compound & symmetry & case & method & remark & result \\
\hline
InGa2AlO6 & Cm & cadmium on the gallium site (site 1 of 2), sublattice concentration 1/6 & GGA-PBE & - & M_tot per cell 1 μB; maximum local spin moment 0.159 μB \\
Mo2SSe2Te & P3m1 & bromine on the sulfur site, sublattice concentration 1/4 & HSE & doubtful & M_tot per cell 1 μB \\
matlockite-type BaFCl & - & neutral interstitial hydrogen atom, supercell size: 24 atoms & PW91 & - & M_tot per cell 1 μB; maximum local spin moment 0.227 μB \\
Ge2Si & C2/m & neutral germanium monovacancy (next to 3 Ge and 1 Si), +0.5% equibiaxial strain in (001) ∥ cubic {311}, supercell size: 36 atoms & GGA-PBE & doubtful & M_tot per cell 0.234 μB; maximum local spin moment 0.052 μB \\
silver pertechnetate & I41/a & neutral silver monovacancy, supercell size: 24 atoms & GGA-PBEsol & - & M_tot per cell 0.996 μB; maximum local spin moment 0.193 μB \\
Hf3ZrO8 & Pmm2 & neutral hafnium monovacancy (site 1 of 2), supercell size: 24 atoms & GGA-PBE & - & M_tot per cell 3.999 μB; maximum local spin moment 0.595 μB \\
InGaSe2 & R3m & lead on the gallium site, 14.3% Pb doping & HSE & - & M_tot per cell 1 μB; maximum local spin moment 0.122 μB \\
Hf3ZrSe8 & P2/m & neutral Hf vacancy (site 3 of 3), 24-atom cell & DFT-LDA & doubtful & M_tot per cell 0.001 μB \\